{"formula": "uncovered Ir(111) surface", "case": "reaction NH2* → NH* + H* (ligand's decomposition on a metal; following NH3 → NH2* + H), 1.02 nm² slab cell", "xc": "r2SCAN+rVV10", "N-H distance at the transition state (a bond that the reaction breaks) [Å]": 1.36, "lower bound on the transition state's imaginary frequency [cm-1]": 1151}